Simulation summary

RPBE run on Au1 Bi1 Pd2 in Fm-3m, (110) face finished: vacuum work function = 4.44 eV
RPBE run on Au4 Hf1 Pd4 in I4/mmm, (100) face finished: vacuum work function = 4.49 eV
r²SCAN run on Ag3 Si1 Te4 in I-42m, (101) face finished: vacuum work function = 5.26 eV
r2SCAN+rVV10 run on Pt2 Sn1 Y1 in P6₃/mmc, (10-13) face finished: vacuum work function = 3.93 eV
r²SCAN run on Ir1 Mn3 Ta2 in P6₃/mmc, (21-30) face finished: vacuum work function = 4.07 eV
r²SCAN run on A15 Nb₃Bi, (100) face finished: vacuum work function = 3.76 eV
r²SCAN run on Al7 La2 in C2/m, (112) face finished: vacuum work function = 3.75 eV
r²SCAN run on Ga2 Mo1 in Cmcm, (131) face finished: vacuum work function = 4.42 eV
r²SCAN run on Cu2 Li1 in Fd-3m, (210) face finished: vacuum work function = 3.82 eV
r2SCAN+rVV10 run on Cu3AlSe4 in I-42m, (102) surface finished: vacuum work function = 5.67 eV
GGA-PBEsol run on β-Ta in P4₂/mnm, (100) face finished: vacuum work function = 4.03 eV [measured: Ta (bcc, Im-3m): work function 4.17 eV (single crystal, (100) face)]
r²SCAN run on rock-salt InAs in Fm-3m, (100) face finished: vacuum work function = 4.70 eV [measured: InAs (F-43m): work function 4.55 eV (300 K, photoelectric emission)]
r²SCAN run on perovskite-type CdVO₃, (120) face finished: vacuum work function = 4.48 eV
r2SCAN+rVV10 run on In1 Mo3 Te3 in P6₃/m, (10-10) face finished: vacuum work function = 4.02 eV
LDA run on Cd1 N2 Ti3 in P6₃/mmc, (10-10) face finished: vacuum work function = 3.98 eV
r²SCAN run on La2 Ni2 Zn1 in Immm, (010) face, spin polarization neglected finished: vacuum work function = 3.38 eV